Computed values

PBEsol run on fluorinated monoclinic HfO2(-111), with 18.3 F per nm², band of the Hf-F stretch of F bonded to two Hf (mixed with the antisymmetric Hf-F stretch of F bonded to three Hf; skeletal bend at Hf bonded to five F and three O; 6 modes per cell), 1.3 nm² cell finished: mean length of the stretching bonds = 2.009 Å
r2SCAN+rVV10 run on amorphous SiO2 with 4.1 OH per nm², band of the Si-O stretch of O bonded to Hf and Si (mixed with the Si-O stretch of OH bonded to Si; motion of the slab's own bonds; one mode per cell) at the reacting site before the step O-H* + O-Hf(C5H5)(NMe2)2* → (O)2Hf(C5H5)(NMe2)* + HNMe2 (earlier: HfCp(NMe2)3 binds at O-H and loses NMe2 as HNMe2), 1.5 nm² cell (remark: one small patch, and a learned potential made the glass) finished: mean length of the stretching bonds = 1.613 Å, Cartesian force constant between the bond's two atoms (along the bond) = 26.0 eV/Å², share of the named motion in the band = 42 %
rev-vdW-DF2 run on otherwise H-covered Ge(110), band of the Ge-H stretch of GeH bonded to three Ge (one mode per cell) at the reacting site after the step GeH3* → GeH* + H2(g) (at two bonded surface atoms (Ge-GeH3 and Ge-H)), 1.4 nm² cell (remark: the product may have lower forms) finished: mean length of the stretching bonds = 1.555 Å
r2SCAN+rVV10 run on OH-terminated α-Al₂O₃(0001) with 15.3 bridging OH nm⁻², band of the O-H stretch of weakly hydrogen-bonded OH bonded to two Al (2 modes per cell) at the reacting site after the step O-H* + SiMe3(NMe2) → O-SiMe3* + HNMe2, 1.4 nm² cell (remark: the product may have lower forms) finished: mean length of the stretching bonds = 0.956 Å, Cartesian force constant between the bond's two atoms (along the bond) = 50.7 eV/Å², hydrogen-bond length from H to C = 2.24 Å
r2SCAN+rVV10 run on (001) face of silicon (2×1 structure, rest of the surface covered with H), band of the symmetric B-H stretch of BH2 bonded to Ge and Si (one mode per cell) at the reacting site after the step B2H6(g) → BH3* + BH3(g) (at the two atoms of one dimer (bare Si and bare Ge)), 2.4 nm² cell (remark: the product may have lower forms) finished: mean length of the stretching bonds = 1.196 Å, Cartesian force constant between the bond's two atoms (along the bond) = 21.5 eV/Å²
PBEsol run on hydroxylated wurtzite ZnO(0001), with 5.6 bridging OH per nm², band of the symmetric Si-C stretch of CH3 bonded to Si (one mode per cell) at the reacting site after the step O-H* + SiMe3(NMe2) → O-SiMe3* + HNMe2, 1.1 nm² cell (remark: the slab has an unscreened polarization field; the product may have lower forms) finished: mean length of the stretching bonds = 1.884 Å
PBEsol run on bare AlN(10-10), band of the symmetric Si-C stretch of CH3 bonded to Si (mixed with the skeletal bend at Al bonded to four N; one mode per cell) at the reacting site after the step SiMe3(NMe2) → SiMe3* + NMe2*, 0.9 nm² cell (remark: the product may have lower forms) finished: mean length of the stretching bonds = 1.870 Å
r2SCAN+rVV10 run on (0001)-oriented β-Si₃N₄ with 6.0 NH₂ and 6.0 NH surface species per nm², band of the symmetric N-H stretch of weakly hydrogen-bonded NH2 bonded to Hf and Si (one mode per cell) at the reacting site before the step N-HfCl3* + NH3 → N-HfCl2(NH2)* + HCl (earlier: HfCl4 binds at N-H and loses Cl as HCl), 1.5 nm² cell finished: mean length of the stretching bonds = 1.014 Å, Cartesian force constant between the bond's two atoms (along the bond) = 40.5 eV/Å², hydrogen-bond length from H to N = 2.26 Å
PBEsol run on clean Si0.5Ge0.5(001)-2×1, band of the symmetric Si-H stretch of SiH3 bonded to Si (one mode per cell) at the reacting site after the step SiH4(g) → SiH3* + H* (at the two atoms of one dimer (bare Si and bare Si)), 2.5 nm² cell (remark: the product may have lower forms) finished: mean length of the stretching bonds = 1.501 Å